Q: What does r2SCAN+rVV10 give for tetragonal ZnAg2SiTe4 (I-4)?
A: The shear modulus G is 17 GPa and the Young's modulus is 45 GPa.

Task: estimate the r2SCAN+rVV10 result for tetragonal AlHg2CuTe4 (I-42m).
Answer: shear modulus G 18 GPa and Young's modulus 48 GPa

Q: What does r2SCAN+rVV10 give for SrGa12O19 (P63/mmc)?
A: The shear modulus G is 88 GPa and the Young's modulus is 230 GPa.

Q: What does r2SCAN+U+rVV10 give for LiMnCl3 (C2/m)?
A: The shear modulus G is 18 GPa and the Young's modulus is 44 GPa.

Task: estimate the r2SCAN+rVV10 result for monoclinic ZnAgCl3 (C2/c).
Answer: shear modulus G 8 GPa and Young's modulus 22 GPa

Q: What does DFT-r2SCAN give for trigonal SnTe2 (P-3m1)?
A: The shear modulus G is 11 GPa and the Young's modulus is 27 GPa.

Task: estimate the DFT-r2SCAN result for Pt13Ag3 (P-6m2).
Answer: shear modulus G 61 GPa and Young's modulus 168 GPa

Q: What does DFT-r2SCAN give for hexagonal Ru3Sc5 (P63/mcm)?
A: The shear modulus G is 39 GPa and the Young's modulus is 104 GPa.

Q: What does DFT-PBEsol give for Heusler InPd2Sc (Fm-3m)?
A: The shear modulus G is 44 GPa and the Young's modulus is 119 GPa.

Task: estimate the DFT-r2SCAN result for orthorhombic PbZrHf2 (Cmcm).
Answer: shear modulus G 50 GPa and Young's modulus 129 GPa

Q: What does r2SCAN+rVV10 give for tetragonal BiYTe (P4/nmm)?
A: The shear modulus G is 35 GPa and the Young's modulus is 88 GPa.

Q: What does r2SCAN+U give for triclinic CuCo2P2O8 (P-1)?
A: The shear modulus G is 45 GPa and the Young's modulus is 118 GPa.

Q: What does r2SCAN+rVV10 give for monoclinic VBa2Br6 (P21/c)?
A: The shear modulus G is 11 GPa and the Young's modulus is 30 GPa.

Task: estimate the DFT-r2SCAN result for rhombohedral Cd4Se3S (R3m).
Answer: shear modulus G 16 GPa and Young's modulus 43 GPa

Q: What does r2SCAN+rVV10 give for LiBi (P4/mmm)?
A: The shear modulus G is 11 GPa and the Young's modulus is 31 GPa.

Task: estimate the DFT-r2SCAN result for orthorhombic Lu2SrO4 (Pnma).
Answer: shear modulus G 78 GPa and Young's modulus 196 GPa